First-principles data

Crystal, Symmetry, Case, Functional, Remark, Result
adlayer of Cp on Mo/Si-terminated tetragonal MoSi2(110), -, slab cell with a surface area of 1.25 nm², rev-vdW-DF2, -, work function Φ at 0.8 nm⁻² 3.95 eV; average Bader charge per adsorbate at a coverage of 0.8 nm⁻² -0.32 e; work function Φ at 1.6 nm⁻² 3.77 eV; average Bader charge per adsorbate at a coverage of 1.6 nm⁻² -0.76 e; work function Φ at 2.4 nm⁻² 3.75 eV; average Bader charge per adsorbate at a coverage of 2.4 nm⁻² -0.78 e
"P42/nmc tetragonal HfO2, Mg on 3.12% of cation sites, compensating O vacancies on 1.56% of O sites", -, "lattice-matched to the polar phase's (001) plane under -2% biaxial strain, own minimum-energy orientation, cation disorder from a single Hf31MgO63 SQS", r2SCAN+rVV10, "not checked against measurements; the cell is held, and may deform if free", ⟨ε∞⟩ 4.69
gaseous ScMe3, -, name: trimethylscandium, ωB97M-V without VV10//ωB97X-D3(BJ), -, permanent dipole moment 0.47 D
bixbyite In2O3, "Ia-3, #206", "hydrogen at an interstitial site next to aluminum replacing indium, charge +1, C1 symmetry, local vibrational mode: the highest of 4, mainly a stretch of O-H", RPBE at r2SCAN's lattice, "rough, as the stretch pulls hard on its neighbours", harmonic vibrational frequency 3311 1/cm
antipolar orthorhombic Pbca ZrO2 with a tellurium cation fraction of 12.5%, -, "zero pressure, one Zr28Te4O64 SQS", HSE06 on r2SCAN+rVV10 geometries, not checked against measurements, calculated band-gap energy (counting any defect levels) 4.0 eV
monoclinic Ga2O3, -, "mercury replacing gallium, 6-fold O-coordinated Ga site, mean distance 2.00 Å, total magnetic moment 2 μB for q = +1 and 1 μB for q = 0", DFT-HSE06, "such barriers missed their lab check, and real ones can be far lower", Marcus barrier for electron capture in charge state +1 1.53 eV
gas-phase dissociative electron attachment e⁻ + Ti(C5Me5)(OMe)3 → Ti(C5Me5)(OMe)2 + OCH3⁻, -, -, B2GP-PLYP-D3(BJ)//ωB97X-D3(BJ), not checked against measurements, 0 K thermochemical threshold energy 2.40 eV
missing O atom near the interface of amorphous HfO2 with amorphous In3GaZn2O8, -, "0.5 Å into the amorphous In3GaZn2O8 from interface 2, total charge +1, reaction: H in the O vacancy → the vacancy + H on a nearby anion", r2SCAN + harmonic transition-state theory, one path at one site in one model; may include a change elsewhere in the stack; the products have a lower arrangement; only H's modes are counted; no tunnelling; not checked against measurements, hydrogen/deuterium rate ratio of the back reaction at 125 °C 3.9; hydrogen/deuterium rate ratio of the back reaction at 400 °C 2.3
amorphous HfO2 film surface with an areal OH density of 6.7/nm², -, "reaction O-[C3H9Si]* + Hf(OtBu)4 → O-Hf(OtBu)3* + [C3H9Si]OtBu (Hf(OtBu)4 = tetrakis(tert-butoxo)hafnium) at a full inhibitor layer of (dimethylamino)trimethylsilane (bound by SiMe3(NMe2) + H* → SiC3H9* + C2H7N; 2.5 per nm²), in-plane cell area 1.19 nm²", r2SCAN+rVV10, not checked against measurements; crowded by its periodic images; one patch of a glass that a learned potential made, activation energy Ea referenced to the adsorbed state 2.06 eV
clean copper (100) surface, -, "reaction MoF6 → MoF5* + F*, in-plane cell area 1.01 nm²", r2SCAN+rVV10, -, dTS(Mo–F) of the bond cleaved in the reaction 2.25 Å; lower limit on the imaginary-mode wavenumber at the TS 57 1/cm; ΔE_ZPE of the transition state with respect to the isolated reactants -0.05 eV
"Ir(111), with a quarter layer of O in fcc hollows (2×2)", -, "Cl atom (in Cl4Ta; bonded to Ta) of reacted TaCl5 (split into Cl4Ta (on Ir and O) and Cl (on Ir)), coverage 0.98 per nm²", r2SCAN on r2SCAN+rVV10 geometries, other products may be lower, "net Bader charge of the chlorine atom in the ground state -0.53 e; final-state Bader charge of Cl, including the core-hole charge 0.06 e; gain in QTAIM electron population of the adsorbate due to the core hole (exaggerates the charge transfer) 0.82"
polar orthorhombic (Pca21) HfO2 with Cd on 3.12% of the cation sites and compensating vacancies on 1.56% of the O sites, -, "stress-free, one quasi-random Hf31CdO63 cell, uniform polarization reversal with oxygen crossing the cation planes, through Pbcm", DFT (LDA), not checked against measurements, "activation barrier for ferroelectric switching 163.3 meV per formula unit; ΔE between final and initial polarization states, E_final − E_initial, with dopants kept on their original sites 0.0 meV per formula unit; Ps along c (ΔP/2) 65.6 μC cm⁻²"
amorphous In-Ga-Zn oxide (In:Ga:Zn = 2:1:1), -, "O atom (bonded to 2 In, 1 Ga and 1 Zn; 2.76 Å from the defect) at interstitial H (charge -1; as a hydroxyl; nearest metals In at 2.5 Å, Zn at 2.5 Å, In at 2.6 Å, In at 2.6 Å and Zn at 2.7 Å)", DFT-r2SCAN, "not checked against measurements; a learned potential made the glass; metals trap two of the electrons, and in HSE06 such forms are almost never as stable as charge +1; without the cell's charged background, about 0.2 eV higher per unit of positive charge; with the core hole its sign may differ", O 1s XPS binding energy shift (initial-state approximation) referenced to the mean of all O sites in the defect-free film 0.30 eV; initial-state oxygen 1s core-electron binding energy minus that of the same atom without the defect -0.54 eV
the asymmetric 48.2° grain boundary (5 -7 1)/(-1 -1 1) (Σ15) in L12 Al3Li, -, -, DFT-PBEsol, not checked against measurements, grain boundary energy per unit area 0.54 J/m2
gas-phase reaction SiI2 → SiI + I, -, -, a collision-limit estimate on CCSD(T)//PBE0-D3(BJ) with Lindemann falloff, not checked against measurements, "lg(k_upper / s⁻¹) at 300 °C, 100 Pa of N2 -14.4"
amorphous oxide with a metal composition of In:Ga:Zn = 2:1:2, -, "O atom (bonded to 2 In and 2 Zn; 3.47 Å from the defect) at an O vacancy (charge 0; the missing O was bonded to 2 In and 2 Zn; nearest metals Zn at 1.8 Å, In at 1.9 Å, Zn at 2.2 Å, In at 2.5 Å and In at 2.9 Å)", DFT-r2SCAN, "such values missed their lab check; a learned potential made the glass; it may ionize in a larger cell; the sign means little, as η is near 1", ¹⁷O NMR quadrupolar coupling parameter C_Q 2.86 MHz; asymmetry parameter η of the electric field gradient tensor 0.95